Computed values

## MoWPt4Si6 (Pm)
optB86b-vdW results
remark: doubtful: it includes the strain energy of another functional's geometry
energy of mixing from MoPt2Si3 and WPt2Si3 in the Pmc21 structure: -0.486 meV/atom